First-principles data

Q: What does HSE06 hybrid DFT give for AgMg₂AlS₄ [Pmn2₁] (temperature: 300)?
A: The HSE06 BTE lattice thermal conductivity κ_L in the best-conducting direction at room temperature is 3.33 W/(m K), the Tr(κ_L)/3 of the isotope-pure crystal at room temperature from the phonon Boltzmann equation with HSE06 is 3.04 W/(m K), the 4ph share of the total scattering rate of heat-carrying phonons at room temperature (HSE06 phonon BTE) is 17.9 %, the Λ_50 at room temperature (phonon BTE, HSE06) is 110.6 nm, the κ_ph(300 K) along a from HSE06 Boltzmann transport calculations is 3.33 W/(m K) and the phononic thermal conductivity κ_ph parallel to the crystallographic b axis at room temperature from the BTE at the HSE06 level is 2.62 W/(m K).

Task: estimate the r2SCAN meta-GGA result for Y₃Zr₂N₄ [C2/m].
Answer: a* − b* -17.2

Task: estimate the DD-r2SCANH with spin-orbit coupling result for Ga2Al4O9 [P-3c1].
Answer: DD-r²SCANH E_g(min. direct) − E_g(fundamental) 0.04 eV

Q: What does r2SCAN meta-GGA give for Sc₃Ir₂In₃ [P6̄2m]?
A: The compression modulus is 110 GPa.

Task: estimate the r2SCAN meta-GGA result for Ca₅P₈ [C2/m].
Answer: shear modulus 42 GPa and Young's modulus 100 GPa

Q: What does r2SCAN meta-GGA give for Zr₃Ge [P4₂/n]?
A: The shear modulus is 57 GPa and the Young's modulus is 147 GPa.

Task: estimate the r2SCAN, from the optical spectrum result for ScHf₃N₄ [Cmmm].
Answer: Drude plasma frequency 7.50 eV

Task: estimate the r2SCAN meta-GGA result for Sr2PdO3 [Immm].
Answer: compression modulus 110 GPa

Task: estimate the r2SCAN+U, with HSE06's ε∞ result for SrV4O9 [P4/n].
Answer: highest optical phonon frequency for q → 0 including the nonanalytic term 1082 cm^-1 and refractive index for light polarised along the slowest principal axis 1.88

Task: estimate the harmonic phonons in HSE06 (as a correction to r2SCAN's) result for Y₃GaO₆ [Cmc2₁].
Answer: HSE06 rms displacement of O along one axis at 298 K 0.077 Å and average vibrational frequency of oxygen atoms with the HSE06 hybrid functional 426 cm^-1

Task: estimate the r2SCAN meta-GGA result for the (100) surface of BeZnSn₂As₄ [I4̄].
Answer: γ_surf 0.8 J/m²

Q: What does at 2090 nm, r2SCAN carried to HSE06's gap by Miller's rule give for HgBeS₂ [I4̄2d] (wavelength: 2090)?
A: The max. d_eff (phase-matched, λ = 2090 nm) is 19.53 pm/V, the NLO FOM d²/n³ (phase-matched, 2090 nm) is 24.96 pm²/V², the orientationally averaged second-order non-linear coefficient d for a 2090 nm pump is 16.67 pm/V and the maximum second-order NLO coefficient d with the second harmonic co-polarized with the 2090 nm pump is 22.77 pm/V.